r2SCAN+rVV10 with dielectric-dependent hybrid r2SCAN band edges gives the tetragonal ZnSiAs₂(100)/tetragonal Si₃Ge(110) [diamond structure (100)] heterojunction, lattice match 2 (remark: not checked against measurements) a valence band offset ΔE_v (positive if lower in the substrate) of -0.02 eV and a conduction band offset ΔE_c (positive if lower in the substrate) of 0.95 eV.
r2SCAN+rVV10 with HSE06 band edges predicts that P-3m1 BaMg2P2(0001) on C2/c MgGeO3(110) has a valence band offset ΔE_v (positive if lower in the substrate) of 3.53 eV and a conduction band offset ΔE_c (positive if lower in the substrate) of 0.70 eV.
r2SCAN+rVV10 with HSE06 band edges gives the cubic InP(100)/rhombohedral LiRhO₂(101̄4) heterojunction a valence band offset ΔE_v (positive if lower in the substrate) of 0.58 eV and a conduction band offset ΔE_c (positive if lower in the substrate) of -1.42 eV.
r2SCAN+rVV10 with HSE06 band edges predicts that the tetragonal BaTe₂(112)/cubic RbCl(100) heterojunction has a valence band offset ΔE_v (positive if lower in the substrate) of 3.94 eV and a conduction band offset ΔE_c (positive if lower in the substrate) of -1.27 eV.
HSE predicts that the tetragonal ZnSiAs₂(101)/tetragonal ZnGeP₂(101) heterojunction, lattice match 2 (remark: not checked against measurements) has a valence band offset ΔE_v (positive if lower in the substrate) of 0.29 eV and a conduction band offset ΔE_c (positive if lower in the substrate) of 0.12 eV.
r2SCAN+rVV10 with HSE06 band edges gives Pm-3m PbTiO3(110) on Cmce P(010) a valence band offset ΔE_v (positive if lower in the substrate) of -2.49 eV and a conduction band offset ΔE_c (positive if lower in the substrate) of -0.18 eV.
r2SCAN+rVV10 with HSE06 band edges gives the monoclinic CaTiSiO₅(100)/orthorhombic BaPdS₂(010) heterojunction a valence band offset ΔE_v (positive if lower in the substrate) of -3.31 eV and a conduction band offset ΔE_c (positive if lower in the substrate) of 0.22 eV.
r2SCAN+rVV10 with HSE06 band edges gives the rhombohedral Bi₂Te₂Se(0001)/orthorhombic MoO₃(100) heterojunction a valence band offset ΔE_v (positive if lower in the substrate) of 3.01 eV.